compound & space group & theory & remark & bulk-to-shear modulus ratio & v$_{l}$ [km/s] & shear wave velocity [km/s] & Debye-averaged speed of sound [km/s] & Debye temperature T$_{D}$ [K] & theoretical minimum κ$_{L}$ [W/(m·K)] \\
\hline
tetragonal GeHfTi & I4/mmm & DFT (r2SCAN) & metallic, and in good metals electrons carry most of the heat & 1.76 & 5.10 & 2.90 & 3.22 & 368 & 0.89 \\
NiTa2O6 & Pbcn & r2SCAN+U & - & 2.06 & 5.78 & 3.14 & 3.50 & 466 & 1.3 \\
YFeTeO6 & P-31c & r2SCAN+U & - & 2.10 & 6.84 & 3.69 & 4.12 & 529 & 1.5 \\
tetragonal CaNi$_{4}$Si$_{4}$Y & P4/mmm & DFT (r2SCAN) & metallic, and in good metals electrons carry most of the heat & 1.80 & 6.52 & 3.68 & 4.10 & 495 & 1.3 \\
orthorhombic Lu$_{2}$O$_{5}$Zr & Cmcm & DFT (r2SCAN) & - & 2.77 & 5.70 & 2.82 & 3.16 & 382 & 1.0 \\
monoclinic CaS$_{4}$SrY$_{2}$ & P2/m & DFT (r2SCAN) & metallic, and in good metals electrons carry most of the heat & 1.53 & 6.02 & 3.56 & 3.94 & 413 & 0.91 \\
cubic CuInYZn & F$\bar{4}$3m & DFT (r2SCAN) & metallic, and in good metals electrons carry most of the heat & 2.05 & 4.36 & 2.37 & 2.65 & 297 & 0.72 \\
monoclinic O$_{8}$P$_{2}$PtSr & C2/m & DFT (r2SCAN) & - & 1.80 & 5.20 & 2.94 & 3.27 & 417 & 1.1 \\
Sr4InSnN2 & Amm2 & r2SCAN+rVV10 & metallic, and in good metals electrons carry most of the heat & 1.57 & 4.07 & 2.39 & 2.65 & 269 & 0.57 \\
tetragonal Al$_{4}$FeIr$_{3}$ & P4/mmm & DFT (r2SCAN) & metallic, and in good metals electrons carry most of the heat & 1.64 & 6.04 & 3.50 & 3.89 & 493 & 1.3 \\
cubic Al$_{3}$Fe$_{2}$Si & Fd$\bar{3}$m & DFT (r2SCAN) & metallic, and in good metals electrons carry most of the heat & 1.43 & 7.43 & 4.47 & 4.94 & 628 & 1.7 \\
orthorhombic Co$_{2}$Ge$_{2}$Ni & Pmma & DFT (r2SCAN) & metallic, and in good metals electrons carry most of the heat & 1.95 & 6.08 & 3.36 & 3.74 & 483 & 1.3 \\
MgCo2O4 & Fd-3m & r2SCAN+U & - & 2.49 & 7.98 & 4.08 & 4.57 & 644 & 2.0 \\
cubic O$_{6}$Sr$_{2}$TiZr & Fm$\bar{3}$m & DFT (r2SCAN) & - & 1.70 & 7.79 & 4.48 & 4.97 & 629 & 1.7 \\
tetragonal Bi$_{2}$CuPt$_{7}$Sb$_{2}$ & I4/mmm & DFT (r2SCAN) & metallic, and in good metals electrons carry most of the heat & 3.12 & 3.60 & 1.71 & 1.92 & 208 & 0.52 \\
tetragonal Fe$_{2}$Ge$_{2}$Y & I4/mmm & DFT (r2SCAN) & metallic, and in good metals electrons carry most of the heat & 1.95 & 5.26 & 2.90 & 3.24 & 377 & 0.94 \\